{"formula": "titanium(IV) oxide-B(100) surface", "case": "slab thickness = 5.9 Å", "xc": "rev-vdW-DF2", "valence band maximum below the vacuum level [eV]": 8.09, "experimental value": "TiO2 (phase not stated): ionisation energy 7.3 eV"}
{"formula": "cubic SrHfMoO6", "sg": "F-43m, #216", "case": "neutral oxygen vacancy defect, 36 atoms per supercell", "xc": "GGA-PBE", "remark": "doubtful: the moment doesn't fit the electron count, so bands are partly filled on this k-mesh", "total magnetization of the cell [Bohr magnetons]": 1.11, "maximum local spin moment [Bohr magnetons]": 0.564}
{"formula": "orthorhombic Ru2PSb(100) surface", "sg": "Pmn2_1, #31", "case": "slab thickness = 9.4 Å", "xc": "GGA-PBE", "workfunction [eV]": 4.69}
{"formula": "YSc2InN4", "sg": "P2/m", "case": "neutral In-on-Sc antisite (site 1 of 2), 32-atom cell, from the pure elements", "xc": "r²SCAN", "defect formation enthalpy ΔHf [eV]": 4.56}